Q: What does HISS give for Mg at the Al position next to an O-site vacancy in alpha-Al2O3 in #167 (net spin moment: 1 μB for charge 0, 0 μB for charge -1) (remark: such values missed their lab check)?
A: The emission width at 0 K (electron capture at charge 0) is 0.79 eV and the emission width at 0 K (hole capture at charge -1) is 0.82 eV.

Task: estimate the DD-r2SCAN result for Al at the C position in 4H-CSi (at a hexagonal (h) C lattice site, total spin moment 1 μB in the 0 charge state and 0 μB in the -1 charge state, a metastable rather than ground state in the -1 charge state) (remark: the same atoms are lower as another defect; such values missed their lab check).
Answer: emission width at 0 K (electron capture at charge 0) 0.40 eV and emission width at 0 K (hole capture at charge -1) 0.38 eV

Task: estimate the HISS result for Y at the Hf position next to the H interstitial in monoclinic HfO2 (total magnetization (μB): 1 for q = -1, 0 for q = -2, metastable minimum for q = -2) (remark: one charge is never the lowest (negative U); a lower electronic state was found; the pair isn't bound at some charges; the host also self-traps holes; such values missed their lab check).
Answer: emission width at 0 K (hole capture at charge -2) 0.50 eV